monoclinic CoRh2Te6 [C2/m] was studied in r2SCAN+rVV10, where its spectral position of the reflectivity minimum equals 690 nm and its dip reflectance equals 52 %.
Within DFT-r2SCAN, spinel Cr2CuSe4 is found to have a spectral position of the reflectivity minimum of 420 nm and a dip reflectance of 32 %.
Within DFT-r2SCAN, tetragonal AlRuSc2 [P4/mmm] is found to have a spectral position of the reflectivity minimum of 490 nm and a dip reflectance of 49 %.
tetragonal Al2Cu4Sr [I4/mcm] was studied in DFT-r2SCAN, where its spectral position of the reflectivity minimum equals 580 nm and its dip reflectance equals 43 %.
HfZr2Sn [P4/mmm] was studied in DFT-r2SCAN, where its spectral position of the reflectivity minimum equals 580 nm and its dip reflectance equals 45 %.
tetragonal Ir2SrTiZr [I-4m2] was studied in DFT-r2SCAN, where its spectral position of the reflectivity minimum equals 400 nm and its dip reflectance equals 38 %.
Within DFT-r2SCAN, Y3Sc4S8 [C2/m] is found to have a spectral position of the reflectivity minimum of 510 nm and a dip reflectance of 5 %.
Within DFT-r2SCAN, tetragonal Fe2VW [P4/mmm] is found to have a spectral position of the reflectivity minimum of 530 nm and a dip reflectance of 48 %.